Simulation summary

Formula & Space group & Functional & Remark & Result \\
\hline
monoclinic Rb$_{2}$RaCd$_{2}$O$_{4}$ & #12 & r²SCAN shifted to the HSE06 gap & - & computed energy difference ΔE (absorption onset minus band gap) 0.21 eV; direct optical absorption onset E$_{onset}$ at 10 μm⁻¹ 3.78 eV; coefficient of direct absorption for 589 nm light 0.00 per μm; limiting efficiency of a 0.5-micrometre-thick solar cell based on the direct absorption spectrum 8.2 % \\
monoclinic Rb$_{2}$CeP$_{2}$S$_{7}$ & #5 & r²SCAN+rVV10 & - & opposite-spin valence band edge below the VBM 1.07 eV; spin splitting between the conduction band edges 0.49 eV \\
tetragonal BaCuBiAs & #129 & r²SCAN+rVV10 & - & volume-normalized absorption cross section of a small nanosphere in water (400–700 nm) 25 μm²/μm³; volume-normalized absorption cross section of a small nanosphere in water (700–1350 nm) 2.1 μm²/μm³ \\
tetragonal Sc$_{5}$RuAg$_{4}$ & #123 & r²SCAN & - & n(Sc 3d) per atom summed over filled states 1.8; E$_{F}$-referenced center of mass of the occupied Sc 3d partial DOS -1.82 eV; n(Ru 4d) per atom summed over filled states 7.5; E$_{F}$-referenced center of mass of the occupied Ru 4d partial DOS -2.10 eV; n(Ag 4d) per atom summed over filled states 9.7; E$_{F}$-referenced center of mass of the occupied Ag 4d partial DOS -5.39 eV \\
orthorhombic YScS$_{2}$Br$_{2}$ & #25 & r²SCAN+rVV10 & - & intralayer electron effective mass 1.4 m₀; electron density-of-states effective mass 2.3 m₀; conduction-band effective DOS at room temperature 9e+19 cm⁻³; energy difference between the first and second conduction bands 0.41 eV; hole effective mass 0.83 m₀; in-plane effective mass of holes 0.58 m₀ \\
ScGe3 & Cmcm & r²SCAN & - & spectral width of the indefinite-permittivity range 0.00 eV; average imaginary part of the interband relative permittivity (800–2500 nm) 43 \\
orthorhombic Ca$_{3}$Cu$_{3}$Zn & #63 & r²SCAN & - & imaginary part of the interband dielectric function at 0.5 eV 122; imaginary part of the interband dielectric function at 0.75 eV 61; imaginary part of the interband dielectric function at 1 eV 42; imaginary part of the interband dielectric function at 1.25 eV 25; imaginary part of the interband dielectric function at 1.5 eV 16; imaginary part of the interband dielectric function at 2 eV 8.3 \\
tetragonal Cu$_{2}$TaGe & #123 & r²SCAN & - & plasma energy ħω_p 4.77 eV; RMS Fermi velocity 6.06 ×10⁵ m/s; bulk resistivity × electron mean free path 13.6 ×10⁻¹⁶ Ω m²; lowest Drude plasma frequency 3.75 eV; ω$_{p}$,max 5.20 eV; product of resistivity and electron mean free path along the most favourable axis 11.4 ×10⁻¹⁶ Ω m² \\
hexagonal AuZn$_{15}$ & #187 & r²SCAN & metallic, and in good metals electrons carry most of the heat & ratio of bulk to shear moduli (K/G) 2.87; longitudinal speed of sound 4.07 km/s; shear wave velocity 1.99 km/s; average speed of sound 2.23 km/s; T$_{Debye}$ 274 K; κ$_{L}$,min 0.76 W/m-K \\
cotunnite-type europous chloride & - & r²SCAN+rVV10 & - & second-order elastic constant C$_{11}$ 67.3 GPa; second-order elastic constant C$_{12}$ 31.6 GPa; second-order elastic constant C$_{13}$ 28.1 GPa; second-order elastic constant C$_{22}$ 54.2 GPa; second-order elastic constant C$_{23}$ 32.8 GPa; second-order elastic constant C$_{33}$ 77.2 GPa \\
AuCu4Dy & F-43m & r²SCAN & - & EFG V$_{zz}$ (Dy) 0.00 ×10²¹ V/m²; EFG V$_{zz}$ (Cu) -3.76 ×10²¹ V/m²; EFG asymmetry (Cu) 0.00; Cu NQCC (absolute value) 20.0 MHz; highest nuclear quadrupole resonance frequency of copper 10.0 MHz; EFG V$_{zz}$ (Au) 0.00 ×10²¹ V/m² \\
RbK2IrH6 & Fm-3m & r²SCAN & - & r2SCAN band gap without spin-orbit coupling 3.78 eV \\